Simulation summary

Calculations on a gain peak (mostly the antisymmetric Si-O stretch of O bonded to two Si) in the infrared difference spectrum (after less before, reacting groups only, field normal to the surface, 20 cm-1 line width) of the step O-H* + Si2Cl6 → O-Si(SiCl3)Cl2* + HCl (SiCl3 = trichlorosilyl) on amorphous SiO2 surface model (OH coverage = 4.1 nm⁻²) (simulation cell of 1.5 nm²) with r2SCAN+rVV10 (remark: such values missed their lab check in r2SCAN+rVV10; one small patch, and a learned potential made the glass; the product may have lower forms) yield a harmonic wavenumber of 1147 cm-1.
With DFT-PBEsol, we obtain for the band of the antisymmetric N-H stretch of weakly hydrogen-bonded NH2 bonded to Si (3 modes per cell) at the reacting site before the step N-H* + Si(nPr)Cl3 → N-Si(nPr)Cl2* + HCl on β-Si3N4(0001) with NH2 and NH coverages of 6.0 and 6.0 nm⁻² (simulation cell of 1.5 nm²) (remark: such values missed their lab check in r2SCAN+rVV10) a harmonic wavenumber (intensity-weighted mean) of 3509 cm-1.
With HSE06 at r2SCAN's lattice, we obtain for a pair made of a substitutional Li impurity at the Ga site and a substitutional Ge impurity at the Ga site in gallium nitride (GaN) (charge -1, Cs symmetry, local vibrational mode: the highest of 8, mostly of atoms other than the defect's Li) (remark: may lie within the host's longitudinal optical band) a harmonic wavenumber of 785 cm-1.
With rev-vdW-DF2, we obtain for the band of the Ge-B stretch of BH2 bonded to Ge and Si (mixed with the Si-B stretch of BH2 bonded to Ge and Si; motion of the slab's own bonds; one mode per cell) at the reacting site after the step B2H6(g) → BH3* + BH3(g) (at the two atoms of one dimer (bare Si and bare Ge)) on Si(001)-(2×1) surface terminated with hydrogen except at the reaction site (simulation cell of 2.4 nm²) (remark: the product may have lower forms) a harmonic wavenumber of 482 cm-1.
With PBEsol at r2SCAN's lattice, we obtain for a pair made of a H interstitial defect and a H interstitial defect in zinc-blende SiGe (an ordered alloy, charge 0, C2v symmetry, local vibrational mode: the highest of 4, mainly a stretch of H-H) a harmonic wavenumber (64-site cell, one k-point) of 3533 cm-1.
Calculations on a gain peak (mostly the bend of OH bonded to two Hf and Mo; the lower in wavenumber of 2 such) in the infrared difference spectrum (after less before, reacting groups only, field normal to the surface, 20 cm-1 line width) of the step Mo(CO)6 → Mo(CO)5* + CO on hydroxylated monoclinic HfO2(-111), with 2.3 terminal OH and 2.3 bridging OH per nm² (1.3 nm² cell) with r2SCAN+rVV10 (remark: such values missed their lab check in r2SCAN+rVV10; the product may have lower forms) yield a harmonic wavenumber of 1129 cm-1.
Calculations on the band of the bend of H bonded to two Si (mixed with the bend of SiH bonded to two Ge; the higher in wavenumber of 2 such; one mode per cell) at the reacting site after the step H* + H* → H2(g) (with both atoms from the first of two neighbouring top atoms that aren't dimerised (SiH-H and SiH-H); each site atom also has an outer H) on H-covered Ge(001)-2×1, with its top layer of Si (simulation cell of 2.6 nm²) with r2SCAN+rVV10 (remark: the product may have lower forms) yield a harmonic wavenumber of 770 cm-1 and a harmonic wavenumber with D in place of H of 567 cm-1.
Calculations on As on Ga's site next to O on As's site in zinc-blende GaAs (F-43m) (charge -1, Cs symmetry, local vibrational mode: the highest of 2, an asymmetric Ga-O-Ga stretch) with PBEsol at r2SCAN's lattice (remark: may depend on the cell's size and k-points) yield a harmonic wavenumber of 533 cm-1.
Calculations on the band of the rock of CH3 bonded to Si (mixed with the antisymmetric Si-C stretch of CH3 bonded to Si; the 2nd highest in wavenumber of 3 such; 2 modes per cell) at the reacting site after the step O-H* + SiMe3(NMe2) → O-SiMe3* + HNMe2 on 4H-SiC(0001) surface with each topmost Si atom terminated by one OH group (simulation cell of 1.0 nm²) with r2SCAN+rVV10 (remark: an idealized termination; the product may have lower forms) yield a harmonic wavenumber (intensity-weighted mean) of 770 cm-1 and a harmonic wavenumber with D in place of H of 630 cm-1.
With ωB97X-D3(BJ), we obtain for gaseous SnF(OH) (name: fluoro(hydroxo)tin) a harmonic wavenumber (mode 1 of 6 in ascending order) of 191 cm-1, a harmonic wavenumber (mode 2 of 6 in ascending order) of 457 cm-1, a harmonic wavenumber (mode 3 of 6 in ascending order) of 574 cm-1, a harmonic wavenumber (mode 4 of 6 in ascending order) of 635 cm-1, a harmonic wavenumber (mode 5 of 6 in ascending order) of 743 cm-1 and a harmonic wavenumber (mode 6 of 6 in ascending order) of 3870 cm-1.
Calculations on the band of the antisymmetric C-H stretch of CH3 bonded to Si (2 modes per cell) at the reacting site before the step Cl* + SiMe3* → SiMe3Cl (earlier: SiMe3Cl dissociates at its bond to Cl) on clean Ru(0001) surface (simulation cell of 1.0 nm²) with rev-vdW-DF2 (remark: such values missed their lab check in r2SCAN+rVV10) yield a harmonic wavenumber (intensity-weighted mean) of 3002 cm-1.
With HSE06 at r2SCAN's lattice, we obtain for a pair made of a substitutional C impurity at the Al site and a substitutional C impurity at the Al site in α-aluminum oxide (charge +2, Ci symmetry, local vibrational mode: the 3rd highest of 6, shared by the defect's C and C) (remark: its lab check passed, but had no case like this) a harmonic wavenumber of 1375 cm-1.